When Ga2 La1 Si2 Y1 in P-3m1, #164 (on the lattice of LaYGa2Al2) is calculated with PBEsol, the resistivity times mean free path, ρλ (along c) is 30.42 10⁻¹⁶ Ω m².

When Mg3PtAu2 in P4/mmm is calculated with r2SCAN, the resistivity times mean free path, ρλ (along c) is 12.27 10⁻¹⁶ Ω m².

When As2 Ca1 Cu2 in I4/mmm, #139 is calculated with r2SCAN, the resistivity times mean free path, ρλ (along c) is 19.09 10⁻¹⁶ Ω m².

When Rh1 Ti2 W1 in P4/mmm, #123 is calculated with r2SCAN, the resistivity times mean free path, ρλ (along c) is 14.87 10⁻¹⁶ Ω m².

We ran r2SCAN on Mg1 Y5 in P-6m2, #187 and found that its resistivity times mean free path, ρλ (along c) is 21.44 10⁻¹⁶ Ω m².

When Ag2GaAl2 in P-3m1 (on the lattice of Pd2GaAl2) is calculated with r2SCAN, the resistivity times mean free path, ρλ (along c) is 16.41 10⁻¹⁶ Ω m².

When Ag2 In1 in R3m, #160 is calculated with BEEF-vdW, the resistivity times mean free path, ρλ (along c) is 10.34 10⁻¹⁶ Ω m².

When Ir1 Sr2 Zn1 in R3m, #160 is calculated with r2SCAN, the resistivity times mean free path, ρλ (along c) is 15.34 10⁻¹⁶ Ω m².

We ran BEEF-vdW on Cu2 In1 in R3m, #160 (on the lattice of Ag2In) and found that its resistivity times mean free path, ρλ (along c) is 11.53 10⁻¹⁶ Ω m².

We ran PBEsol on P1 Pt4 Si1 in R-3m, #166 (on the lattice of Rh4SiP) and found that its resistivity times mean free path, ρλ (along c) is 7.759 10⁻¹⁶ Ω m².

When SrLa2Zn3 in P4/mmm (on the lattice of CaLa2Zn3) is calculated with r2SCAN, the resistivity times mean free path, ρλ (along c) is 24.95 10⁻¹⁶ Ω m².

We ran PBEsol on Sc1 Zn2 in Cmmm, #65 and found that its resistivity times mean free path, ρλ (along c) is 6.270 10⁻¹⁶ Ω m² and its energy relative to the P6/mmm structure is -0.19 meV/atom.

We ran r2SCAN on Hf2Zr3Rh in R-3m (on the lattice of Hf2Ti3Rh) and found that its resistivity times mean free path, ρλ (along c) is 11.80 10⁻¹⁶ Ω m².

We ran PBEsol on HfAgGa2 in P4/mmm (on the lattice of NbAgGa2) and found that its resistivity times mean free path, ρλ (along c) is 9.334 10⁻¹⁶ Ω m².

We ran r2SCAN on Ag3 Cu2 V1 in P4/mmm, #123 (remark: not the ground state; doubtful) and found that its resistivity times mean free path, ρλ (along c) is 15.15 10⁻¹⁶ Ω m².

We ran r2SCAN on ZrInSi2 in P4/mmm (on the lattice of ZrInAl2) and found that its resistivity times mean free path, ρλ (along c) is 10.02 10⁻¹⁶ Ω m².

We ran r2SCAN on Nb1 Ru3 Ta1 W1 in P4mm, #99 and found that its resistivity times mean free path, ρλ (along c) is 16.76 10⁻¹⁶ Ω m².

We ran r2SCAN on Ge1 La1 Rh1 in P4/nmm, #129 and found that its resistivity times mean free path, ρλ (along c) is 41.70 10⁻¹⁶ Ω m².

We ran PBEsol on Sb1 Ti1 Zn2 in P4/mmm, #123 and found that its resistivity times mean free path, ρλ (along c) is 9.550 10⁻¹⁶ Ω m².

When Al5 Ru1 in P4/mmm, #123 is calculated with PBEsol, the resistivity times mean free path, ρλ (along c) is 14.24 10⁻¹⁶ Ω m².

When Cu1 Sn1 Y1 in P4/nmm, #129 is calculated with r2SCAN, the resistivity times mean free path, ρλ (along c) is 39.60 10⁻¹⁶ Ω m².

When Au1 La1 Sc1 Si2 in I-4m2, #119 is calculated with r2SCAN, the resistivity times mean free path, ρλ (along c) is 15.18 10⁻¹⁶ Ω m².

We ran PBEsol on HfVAl in P4/nmm (on the lattice of HfVGa) and found that its resistivity times mean free path, ρλ (along c) is 16.68 10⁻¹⁶ Ω m².

We ran r2SCAN on ordered Ba0.5Sr0.5Zn2 in P6/mmm, #191 and found that its resistivity times mean free path, ρλ (along c) is 27.78 10⁻¹⁶ Ω m².

We ran r2SCAN on Nb1 Ta1 Zn1 in P4/nmm, #129 and found that its resistivity times mean free path, ρλ (along c) is 17.40 10⁻¹⁶ Ω m².

When Ba1 Cu1 Zn3 in I4mm, #107 (on the lattice of BaPtZn3) is calculated with PBEsol, the resistivity times mean free path, ρλ (along c) is 17.71 10⁻¹⁶ Ω m².

We ran r2SCAN on Sc1 Y4 in I4/m, #87 and found that its resistivity times mean free path, ρλ (along c) is 10.56 10⁻¹⁶ Ω m².

We ran PBEsol on Cu1 Hf2 N1 Zr1 in P4/mmm, #123 (on the lattice of Hf2ZrAgN) and found that its resistivity times mean free path, ρλ (along c) is 13.51 10⁻¹⁶ Ω m².

We ran r2SCAN on N1 Sc2 Zn1 Zr1 in P4/mmm, #123 and found that its resistivity times mean free path, ρλ (along c) is 14.43 10⁻¹⁶ Ω m².

When Ag3 Ga1 La1 in I4mm, #107 is calculated with r2SCAN, the resistivity times mean free path, ρλ (along c) is 13.99 10⁻¹⁶ Ω m².

We ran r2SCAN on Ag1 Ca3 Sn2 in P4/mmm, #123 and found that its resistivity times mean free path, ρλ (along c) is 43.03 10⁻¹⁶ Ω m².

When Sc2MoAl3 in R-3m is calculated with r2SCAN, the resistivity times mean free path, ρλ (along c) is 15.10 10⁻¹⁶ Ω m².